Simulation summary

ordered In0.5Ga0.5AlO3 (space group R3) by r2SCAN (remark: doubtful: it includes the strain energy of another functional's geometry) -> energy relative to the composition-weighted average of GaAlO3 and InAlO3 in their R32 forms 4.365 meV atom⁻¹